DFT results

According to HSE06, Cs6Br5Cl (space group P-62m) (remark: doubtful: it includes the strain energy of another functional's geometry) has an energy of mixing from CsCl and CsBr in the P63/mmc structure of 1.902 meV/atom.